DFT results

Sc3Cu2Zn3 (space group P-62m); DFT-LDA (remark: doubtful: it includes the strain energy of another functional's geometry); formation energy: -0.3 eV/atom
SrCdIn2Sn (space group I4mm, No. 107); hybrid DFT (HSE06) (remark: doubtful: it includes the strain energy of another functional's geometry); formation energy: -0.3 eV/atom
Rb2Pb2S3 (space group C2/m, No. 12); BEEF-vdW; formation energy: -0.8 eV/atom
Sr2CuAgF8 (space group Fmmm); DFT (PBEsol); formation energy: -2.6 eV/atom
Cd6Zn2Se5Te3 (space group P3m1, No. 156); DFT (PBEsol); formation energy: -0.5 eV/atom
Rb2AuCuSe2 (space group C2/m, No. 12); DFT (PBEsol); formation energy: -0.7 eV/atom
CaAuAl (space group P-62m); r2SCAN+SOC; formation energy: -0.7 eV/atom
Cu2TlAlSe4 (space group I-42m, No. 121); DFT (r2SCAN); formation energy: -0.5 eV/atom
half-Heusler TaIrSn; DFT (PBEsol); formation energy: -0.5 eV/atom
CuLa2N2 (space group I4/mmm, No. 139); SOGGA; formation energy: -1.1 eV/atom
C2GeSi5 (space group Pmm2, No. 25); DFT (r2SCAN); formation energy: 0.2 eV/atom
CdZn4Se4Te (space group Cm); PET-OMAD-S (machine-learned potential); formation energy: -0.6 eV/atom
Hf4AgSnN2 (space group P-6m2, No. 187); PET-OMat-S (machine-learned potential); formation energy: -1.0 eV/atom
Se2Cl (space group C2/m); RPA@r2SCAN; formation energy: -0.1 eV/atom
CuHg2AlTe4 (space group I-4, No. 82); DFT (PBEsol); formation energy: -0.2 eV/atom
Sr2OsRuFe2Si4 (space group C222, No. 21); r2SCAN+rVV10 (remark: not the ground state); formation energy: -0.5 eV/atom
TaTiW (space group Imma, No. 74); vdW-DF3-opt2 (remark: doubtful: it includes the strain energy of another functional's geometry); formation energy: 0.0 eV/atom
Hf3Se2 (space group I4/mmm, No. 139); rVV10; formation energy: -0.9 eV/atom
chalcopyrite BeSiAs2 (space group I-42d); PET-OMAD-S (machine-learned potential); formation energy: -0.2 eV/atom
Sc2RuAl (space group Fm-3m, No. 225); PET-OMat-S (machine-learned potential); formation energy: -0.5 eV/atom
YPd5Sn (space group P4/mmm, No. 123); DFT (r2SCAN); formation energy: -0.7 eV/atom
SrFeRhP2 (space group I-4m2); hybrid DFT (HSE06); formation energy: -0.7 eV/atom
Al2SnSi3O11 (space group P1); SCAN+rVV10; formation energy: -2.9 eV/atom
Ba2AgAuO4 (space group C2/m, No. 12); DFT (PBEsol); formation energy: -1.5 eV/atom
Pb3Sc4O9 (space group R-3, No. 148); MACE-MPA-0 (machine-learned potential); formation energy: -2.7 eV/atom
In6PSb3As2 (space group C2); DFT-LDA (remark: doubtful: it includes the strain energy of another functional's geometry); formation energy: -0.1 eV/atom
ScHfN (space group P-6m2, No. 187); DFT (r2SCAN); formation energy: -1.4 eV/atom
Ca3CuAl3Si2 (space group P-62m, No. 189); DFT (r2SCAN); formation energy: -0.4 eV/atom
CuAl3P2Te2 (space group P-4m2, No. 115); DFT (PBEsol); formation energy: -0.4 eV/atom
Ba4ZnAl (space group P4/mmm, No. 123); DFT (PBEsol); formation energy: -0.1 eV/atom
Zr4GaSiC2 (space group P-6m2, No. 187); hybrid DFT (HSE06); formation energy: -0.9 eV/atom
scandium(III) telluride (space group R-3c, No. 167); PET-MAD-S 1.6 (machine-learned potential); formation energy: -1.4 eV/atom